Compound & Space group & Theory & Result & measured \\
\hline
CoNb$_8$O$_9$ & Pmmm & r2SCAN & D$_{calc}$ 7.12 g/cm³; cohesive energy 6.64 eV/atom; total DOS at the Fermi energy 0.327 per eV per atom & - \\
Rb$_2$Lu$_2$Ti$_3$O$_{10}$ & Pc & r2SCAN & D$_{calc}$ 6.13 g/cm³; decomposition energy (negative if stable) 16 meV per atom; cohesive energy 6.36 eV/atom & - \\
HfMo$_7$ & C2/m & r2SCAN & D$_{calc}$ 10.93 g/cm³; decomposition energy (negative if stable) 28 meV per atom; total DOS at the Fermi energy 0.45 per eV per atom & - \\
HoAgO$_2$ & R-3m & r2SCAN & D$_{calc}$ 7.82 g/cm³; decomposition energy (negative if stable) -3 meV per atom & - \\
Au$_2$In$_2$SeF$_6$ & Fd-3m & r2SCAN & D$_{calc}$ 7.43 g/cm³; decomposition energy (negative if stable) 87 meV per atom; cohesive energy 3.72 eV/atom & - \\
LaSb2Se & Cmcm & rev-vdW-DF2 & D$_{calc}$ 6.54 g/cm³; total DOS at the Fermi energy 0.298 per eV per atom & - \\
Ta2MoTe2S4 & R-3m & r²SCAN+rVV10 & D$_{calc}$ 7.30 g/cm³; decomposition energy (negative if stable) 40 meV per atom; cohesive energy 5.33 eV/atom; total DOS at the Fermi energy 0.64 per eV per atom & - \\
KMgBi & P4/nmm & r2SCAN & D$_{calc}$ 4.48 g/cm³; decomposition energy (negative if stable) -148 meV per atom; cohesive energy 2.24 eV/atom & - \\
sodalite-type zinc oxide & - & r2SCAN & D$_{calc}$ 4.67 g/cm³; decomposition energy (negative if stable) 102 meV per atom; cohesive energy 3.69 eV/atom & ZnO (P63mc): cohesive energy = 3.8 eV per atom (heat of atomization, solid oxide); ZnO (zincite, P63mc): density = 5.61 g/cm³ \\
Y$_4$Sc$_3$Pd$_4$ & Cmc2$_1$ & r2SCAN & D$_{calc}$ 5.90 g/cm³; decomposition energy (negative if stable) 114 meV per atom; cohesive energy 4.68 eV/atom; total DOS at the Fermi energy 1.02 per eV per atom & - \\
ternary skutterudite Rh$_2$Ge$_3$Se$_3$ & R-3 & r²SCAN+rVV10 & D$_{calc}$ 7.00 g/cm³; decomposition energy (negative if stable) -49 meV per atom; cohesive energy 4.55 eV/atom & RhGe1.5Se1.5 (alloy, skutterudite-type, ordered anions, R-3): density = 7.03 g/cm³ (298 K, X-ray density) \\
SrLaMnAlO$_6$ & P4/nmm & r²SCAN+rVV10 & D$_{calc}$ 6.19 g/cm³; decomposition energy (negative if stable) -7 meV per atom; cohesive energy 6.25 eV/atom & - \\